Calculated properties

Crystal; System; Theory; Remark; Shortest bond from adsorbate Cl to surface W [Å]; Shortest bond from adsorbate Ta to surface O [Å]; Largest change in Ta-Cl bond length on adsorption [Å]
TaCl5 adsorbed on W(110), with half a layer of O in threefold hollows (2×1); coverage 0.88 per nm², intact; r²SCAN+rVV10; at best metastable, as a reacted form is lower in r2SCAN+rVV10; 2.60; 2.00; 0.376